Calculated properties

α-cristobalite SiO2(101) with 4.9 single silanols per nm², band of the B-O stretch of O bonded to B and Si (mixed with the B-O stretch of O bonded to B and Hf; one mode per cell) at the reacting site after the step B-O-H* + HfCl4 → B-O-HfCl3* + HCl (earlier: BCl3 binds at O-H and loses Cl as HCl, then H2O replaces the grafted group's Cl with OH, releasing HCl (twice)), 1.6 nm² cell | rev-vdW-DF2 (remark: such values missed their lab check in r2SCAN+rVV10; the product may have lower forms) | band position (harmonic approximation): 1428 cm-1
m-HfO2(001), aminated, with bridging NH2 and bridging OH densities of 3.8 and 3.8 per nm² respectively, band of the O-H stretch of hydrogen-bonded OH bonded to two Hf (the lower in wavenumber of 2 such; one mode per cell) at the reacting site after the step N-H* + HfCl4 → N-HfCl3* + HCl, 1.1 nm² cell | rev-vdW-DF2 (remark: such values missed their lab check in r2SCAN+rVV10; the product may have lower forms) | band position (harmonic approximation): 2638 cm-1
bare Ru(0001) surface, band of the symmetric Ru-N stretch of N bonded to C and three Ru (mixed with the motion of the slab's own bonds; one mode per cell) at the reacting site after the step NMe2* → NMe* + CH3* (earlier: NMe2 is adsorbed alone), 1.0 nm² cell | r2SCAN+rVV10 (remark: such values missed their lab check in r2SCAN+rVV10; the product may have lower forms) | band position (harmonic approximation): 410 cm-1 | harmonic vibrational frequency upon H-to-D isotopic substitution: 390 cm-1
β-Si3N4(0001) with 6.0 NH2 and 6.0 NH per nm², band of the symmetric C-H stretch of CH2 bonded to two C (one mode per cell) at the reacting site after the step N-H* + Ru(EtCp)(dmpd) → N-Ru(EtCp)* + Hdmpd (dmpd = 2,4-dimethylpentadienyl), 1.5 nm² cell | PBEsol (remark: such values missed their lab check in r2SCAN+rVV10; the product may have lower forms) | band position (harmonic approximation): 2914 cm-1